Crystal  Space group  Case  Method  Work function φ [eV]
CrB-type VB  Cmcm  (001) surface, 5.9 Å film  DFT-PBE  3.98